First-principles data

- TiCo₂NiAl₂ [Amm2]: GGA-PBEsol average DOS within approximately ±0.2 eV of the Fermi level 0.674 states/eV per atom
- RhCuO3 [C2/m]: TASK (remark: doubtful: the average over energy may be far from the value at the Fermi level itself, and can even change the other way) average DOS within approximately ±0.2 eV of the Fermi level 0.736 states/eV per atom
- MnP-type ZrTe [Pnma], +1.5% shear strain between [010] and [001]: r2SCAN meta-GGA average DOS within approximately ±0.2 eV of the Fermi level 0.391 states/eV per atom, total energy per atom referenced to zero strain 0.866 meV atom⁻¹, shear stress 0.743 GPa
- GaSe [Fm3̄m]: WC average DOS within approximately ±0.2 eV of the Fermi level 0.413 states/eV per atom, ⟨v_F⟩ 9.953 10⁵ m/s
- Zr₂NiSi₂ [Immm], lattice parameters set to Zr₂PdSi₂ values: vdW-DF average DOS within approximately ±0.2 eV of the Fermi level 0.837 states/eV per atom
- RhSbS [Pmn21], +1.5% uniaxial strain along [100], other dimensions held: GGA-PBEsol average DOS within approximately ±0.2 eV of the Fermi level 0.045 states/eV per atom, total energy per atom referenced to zero strain 2.445 meV atom⁻¹, σ_uniaxial (tensile > 0) 2.953 GPa
- RuPt₂Ni₂Al₅ [P4mm]: PBEsol+SOC average DOS within approximately ±0.2 eV of the Fermi level 0.383 states/eV per atom
- TaN [P6₃/mmc], lattice parameters set to HfN values: LAK average DOS within approximately ±0.2 eV of the Fermi level 0.200 states/eV per atom